Calculated properties

At the DFT (LDA) level, yttrium-doped ZrO$_2$ in the polar Pca2_1 phase, Y on 6.25% of cation sites with compensating V_O on 1.56% of O sites (film orientation (111), biaxial strain -1%, alloy model: one Zr$_{30}$Y$_2$O$_{63}$ SQS, domain state: single, tensor axes: 1 = long axis, 3 = P direction from the fluorite reference) (remark: not checked against measurements) shows a d$_{33}$,f along the film normal of -2.25 pm/V.